Computed values

With r2SCANh, we obtain for ZnMg2N2 in I4/mmm, #139 a high-frequency dielectric constant of 5.73, a lowest zone-center optical phonon frequency of 167 1/cm and a highest phonon frequency at Γ with the non-analytical term correction of 840 1/cm.

With r²SCAN, we obtain for NaLiYScSeS3 in R3m a high-frequency dielectric constant of 5.63, a lowest zone-center optical phonon frequency of 33 1/cm and a highest phonon frequency at Γ with the non-analytical term correction of 362 1/cm.

With r²SCAN, we obtain for Re2TlKO8 in P-1, #2 a high-frequency dielectric constant of 3.11, a lowest zone-center optical phonon frequency of 35 1/cm and a highest phonon frequency at Γ with the non-analytical term correction of 992 1/cm.

With r²SCAN, we obtain for AlCd2KTe4 in I-42m, #121 a high-frequency dielectric constant of 7.29.

Calculations on Ti3Mn2GeO12 in Cmmm, #65 with PBEsol+U, on the structure from r2SCAN+U yield a high-frequency dielectric constant of 8.22.

With r²SCAN, we obtain for ZrRb2As2 in P4_2/mcm, #132 a high-frequency dielectric constant of 6.27.

With r2SCANh, we obtain for Ta2ZnO6 in R3, #146 a high-frequency dielectric constant of 4.65, a lowest zone-center optical phonon frequency of 107 1/cm and a highest phonon frequency at Γ with the non-analytical term correction of 970 1/cm.

With HSEsol, we obtain for Ba3GeO in P63/m a high-frequency dielectric constant of 11.85, a lowest zone-center optical phonon frequency of 56 1/cm, a highest phonon frequency at Γ with the non-analytical term correction of 376 1/cm and an average frequency of the IR-active modes of 82 1/cm.

With r²SCAN, we obtain for TaHf5Ba6O17N in Pmmm, #47 a high-frequency dielectric constant of 4.75, a lowest optical phonon frequency of -261 1/cm and a highest phonon frequency at Γ with the non-analytical term correction of 781 1/cm.

With HSEsol, we obtain for Au4AgI5 in C222_1, #20 a high-frequency dielectric constant of 5.17, a lowest zone-center optical phonon frequency of 8 1/cm and a highest phonon frequency at Γ with the non-analytical term correction of 212 1/cm.

In the lab, HfSiO4 (phase not stated) shows an electronic permittivity of 3.8. Calculations on HfSiO4 in P6_422, #181 with PBE0 yield a high-frequency dielectric constant of 2.36, a lowest zone-center optical phonon frequency of 19 1/cm and a highest phonon frequency at Γ with the non-analytical term correction of 1126 1/cm.

With r2SCANh, we obtain for Au2BaO4 in I4_1/a, #88 a high-frequency dielectric constant of 5.44, a lowest zone-center optical phonon frequency of 90 1/cm and a highest phonon frequency at Γ with the non-analytical term correction of 696 1/cm.

Calculations on V2CrAlO8 in C2/m, #12 with HSE06, on the structure from r2SCAN+U yield a high-frequency dielectric constant of 4.20.

With r2SCANh, we obtain for double perovskite WCa3O6 a high-frequency dielectric constant of 3.86, a lowest zone-center optical phonon frequency of 78 1/cm and a highest phonon frequency at Γ with the non-analytical term correction of 828 1/cm.

With r²SCAN, we obtain for Zr2CeGeO8 in I-42m, #121 a high-frequency dielectric constant of 5.39, a lowest zone-center optical phonon frequency of 103 1/cm, a highest phonon frequency at Γ with the non-analytical term correction of 771 1/cm and an average frequency of the IR-active modes of 136 1/cm.

Calculations on TaIn3Se4 in I-43m, #217 with B3LYP yield a high-frequency dielectric constant of 6.72, a lowest zone-center optical phonon frequency of -18 1/cm and a highest phonon frequency at Γ with the non-analytical term correction of 278 1/cm.

With HSE06, on the structure from r2SCAN+U, we obtain for Na4Cu2TiSnO8 in P-1 a high-frequency dielectric constant of 3.78.

Calculations on Ca2Nb2O7 in Cc with r²SCAN yield a high-frequency dielectric constant of 4.90, a lowest zone-center optical phonon frequency of 50 1/cm, a highest phonon frequency at Γ with the non-analytical term correction of 885 1/cm and an average frequency of the IR-active modes of 97 1/cm.

With r²SCAN, we obtain for SbS2 in P2_1/c, #14 a high-frequency dielectric constant of 10.86.

In the lab, BaTiO3 (P4mm) shows an electronic permittivity of 5.4. Calculations on BaTiO3 in Amm2 with r2SCANh yield a high-frequency dielectric constant of 4.96, a lowest zone-center optical phonon frequency of -62 1/cm and a highest phonon frequency at Γ with the non-analytical term correction of 736 1/cm.

With HSEsol, we obtain for In3AuPd2Ti3Li2 in I-4m2, #119 a high-frequency dielectric constant of 21.91, a lowest zone-center optical phonon frequency of 77 1/cm and a highest phonon frequency at Γ with the non-analytical term correction of 422 1/cm.

Calculations on ZrBaSb2O6 in P-3m1, #164 with r2SCANh yield a high-frequency dielectric constant of 3.65, a lowest zone-center optical phonon frequency of 72 1/cm and a highest phonon frequency at Γ with the non-analytical term correction of 881 1/cm.

With r²SCAN, we obtain for Al2CaO4 in P6_3mc, #186 a high-frequency dielectric constant of 2.18, a lowest zone-center optical phonon frequency of 82 1/cm and a highest phonon frequency at Γ with the non-analytical term correction of 1161 1/cm.

With r²SCAN, we obtain for ThGa2BeN4 in P3_121, #152 a high-frequency dielectric constant of 6.94, a lowest zone-center optical phonon frequency of 50 1/cm, a highest phonon frequency at Γ with the non-analytical term correction of 775 1/cm and an average frequency of the IR-active modes of 173 1/cm.

Calculations on Zn2MgSrO4 in Pmn2_1, #31 with r²SCAN yield a high-frequency dielectric constant of 3.60, a lowest zone-center optical phonon frequency of 81 1/cm, a highest phonon frequency at Γ with the non-analytical term correction of 629 1/cm and an average frequency of the IR-active modes of 299 1/cm.

With r²SCAN, we obtain for BeNa6O4 in P6_3mc, #186 a high-frequency dielectric constant of 2.83, a lowest zone-center optical phonon frequency of 150 1/cm, a highest phonon frequency at Γ with the non-analytical term correction of 718 1/cm and an average frequency of the IR-active modes of 289 1/cm.

With r2SCANh, we obtain for Ti4Cu3Li2Na3O12 in C2/m, #12 a high-frequency dielectric constant of 4.97, a lowest zone-center optical phonon frequency of 69 1/cm, a highest phonon frequency at Γ with the non-analytical term correction of 788 1/cm, a static birefringence of 2.77 and a frequency of the softest polar mode of 109 1/cm.

With HSEsol, we obtain for La2BeO4 in P21/c a high-frequency dielectric constant of 4.29, a lowest zone-center optical phonon frequency of 69 1/cm, a highest phonon frequency at Γ with the non-analytical term correction of 894 1/cm and an average frequency of the IR-active modes of 151 1/cm.

With r²SCAN, we obtain for Bi4As4O11S in P1, #1 a high-frequency dielectric constant of 5.37.

Calculations on PTeI in R3m, #160 with HSE06+D3 yield a high-frequency dielectric constant of 17.57, a lowest zone-center optical phonon frequency of 86 1/cm and a highest phonon frequency at Γ with the non-analytical term correction of 345 1/cm.

With B3LYP, we obtain for Sn4Ti9O26 in P4_2/mnm, #136 a high-frequency dielectric constant of 5.36.

Calculations on AlInMnS4 in I-4, #82 with HSE06, on the structure from r2SCAN yield a high-frequency dielectric constant of 4.88.